Simulation summary

| compound | space group | system | theory | remark | result |
|---|---|---|---|---|---|
| La₂Au₃Cu | Pmm2 | - | PBEsol | - | N(E) within ~0.2 eV of EF 0.713 states/eV per atom; arithmetic mean of the Voigt and Reuss shear moduli 18.99 GPa; Hill-averaged Young's modulus 53.10 GPa; direction-averaged Drude plasma frequency 4.691 eV; ρ0λ averaged over transport directions 12.73 10⁻¹⁶ Ω m²; Poisson's ratio (Voigt–Reuss–Hill average) 0.398 |
| RhNiMgIn | Pmmm | - | OFR2 | - | N(E) within ~0.4 eV of EF 0.358 states/eV per atom |
| YHBrI | P63mc | - | r2SCAN+rVV10 | - | volume per atom 24 Å³ per atom |
| Rb₃Ag₃Sb₂ | R-3m | - | r2SCAN+SOC | - | computed direct gap Eg,dir 1.622 eV |
| Nb₄Rh₄SbP₃ | P-43m | - | optB88-vdW | - | computed band gap 0.0 eV |
| In₂Ga₂N₃As | Pmm2 | +3.6% (010) biaxial strain | LDA | - | volume per atom 16 Å³ per atom |
| rhombohedral LaCuO₃ | - | (10-10) biaxial strain, ε∥ = -1.5%, ε⊥ = 0 | LDA | - | N(E) within ~0.2 eV of EF 0.250 states/eV per atom; elastic strain energy 6.892 meV atom⁻¹; ⟨σ∥⟩ (tension positive) -6.942 GPa |
| Ta₅Cr | C2/m | under uniaxial strain of +2% in the [001] direction | r2SCAN+rVV10 | - | volume per atom 17 Å³ per atom |
| Bi₂ScAlO₆ | R3 | - | LDA | doubtful: it includes the strain energy of another functional's geometry | E_mix (ref. BiAlO₃ and BiScO₃, both R3c) 7.053 meV atom⁻¹ |
| LaYV₂O₈ | I-4m2 | - | PBEsol | - | arithmetic mean of the Voigt and Reuss shear moduli 41.46 GPa; Hill-averaged Young's modulus 112.0 GPa; frequency of the highest optical mode at Γ in the computed cell 891.9 cm^-1; E_mix (ref. YVO₄ and LaVO₄, both I41/amd) 15.64 meV atom⁻¹; Poisson's ratio (Voigt–Reuss–Hill average) 0.351; longitudinal wave speed cL in a polycrystal 6.324 km s⁻¹ |
| InGaAsP | R3m | - | GFN1-xTB (tight binding) | - | frequency of the highest optical mode at Γ in the computed cell 395.3 cm^-1 |
| KRhS₂ | P-3m1 | - | OFR2 | - | volume per atom 20 Å³ per atom |